Calculated properties

crystal  case  functional  remark  result
clean (0001)-oriented α-Al₂O₃ surface  surface Al atom (bonded to 3 O, and to C of the adsorbate; 0.3 Å above the adsorbate-free surface's top heavy atom) beside the adsorbed product of the step CCTBA → CO* + C11H10Co2O5* (CCTBA dissociates at its Co-C bond), adsorbed at an areal density of 0.73/nm²  r²SCAN ΔSCF on r²SCAN+rVV10 geometries  its lab check passed, but had no case like this; the product may have lower forms  Al 2p3/2 chemical shift referenced to the substrate's own Al 2p3/2 line -0.03 eV; initial-state Al 2p3/2 chemical shift referenced to the substrate signal -0.35 eV; final-state term of ΔEB(Al 2p3/2) relative to the substrate peak 0.32 eV
zinc-blende BN  potassium at the boron position  r²SCAN  -  distance between K and its nearest neighbor N in the +2 charge state 1.92 Å; off-center displacement of K (charge state +2) 0.25 Å; distance between K and its nearest neighbor N in the +1 charge state 1.99 Å; off-center displacement of K (charge state +1) 0.04 Å; distance between K and its nearest neighbor N in the -1 charge state 1.92 Å; off-center displacement of K (charge state -1) 0.30 Å
reaction IrCp(CO)2* → Ir(cyclo[CCHCHCHCH])(CO)2* + H* on Ir(111) precovered with 1.2 (Cp) per nm²  surface cell area 1.61 nm²  harmonic transition-state theory on r²SCAN+rVV10//rev-vdW-DF2  the same calculation in rev-vdW-DF2 missed its lab check on clean surfaces' barriers; may be too fast, as any rise to the separated fragments isn't counted  log10 of the reactive sticking probability at 300 °C, assuming no blocking by the layer 0.0
pristine W(110)  ordered monolayer of the thiol C11H25NS (R-SH → RS* + ½ H2, R = 11-aminoundecyl), coverage 3.54 molecules nm⁻², 1 per surface cell  rev-vdW-DF2  not checked against measurements  SAM formation energy per molecule vs the unfunctionalized surface and gas-phase precursor (negative if exothermic) -3.39 eV; area-normalized reaction energy with respect to the uncoated substrate and the vapor (negative values favorable) -12.0 eV/nm²; work function Φ of the uncoated substrate 5.06 eV
an O vacancy with added H and F near the interface of amorphous Al2O3 on amorphous SiO2  1.2 Å into the amorphous Al2O3 from interface 1  HISS  one site in one model; includes a wider rearrangement of the stack; the same calculation in HSE06 missed its lab check  ε(+2/0) − E_VBM, a-Al₂O₃ 3.34 eV
Sn-for-Ta substitution in amorphous Ta₄N  average over sites  r²SCAN  not checked against measurements; a learned potential made the glass; other atoms move most in some hops; some hops don't start from their lowest state; only 2 sites gave a value; sites were chosen for an easy hop of the host's atom  jump barrier into an adjacent tantalum vacancy 1.07 eV
amorphous In-Ga mixed oxide with a molar In-to-Ga ratio of 1:5  O atom (bonded to 3 Ga; 3.64 Å from the defect) at interstitial H (charge +1; as a hydroxyl; nearest metals Ga at 2.3 Å, Ga at 2.5 Å, Ga at 2.6 Å, Ga at 3.0 Å and Ga at 3.2 Å)  r²SCAN  not checked against measurements; a learned potential made the glass; without the cell's charged background, about 0.2 eV higher per unit of positive charge; with the core hole its sign may differ  initial-state contribution to the O 1s binding energy shift from the average over O atoms in the defect-free film 0.42 eV; change in the atom's initial-state O 1s binding energy on introducing the defect 0.23 eV
RhCl(PF₃)₂(ads) on Rh(100)  -  detailed balance with unit sticking on r²SCAN+rVV10//rev-vdW-DF2  the same calculation in rev-vdW-DF2 missed its lab check on binding energies; a bond is so stretched that an adsorbate may be little more than its pieces; some starts fell apart, so it may be short-lived  log10 of the rate constant for desorption in s⁻¹ at 200 °C -30.5; log10 of the rate constant for desorption in s⁻¹ at 300 °C -22.2; log10 of the rate constant for desorption in s⁻¹ at 400 °C -16.4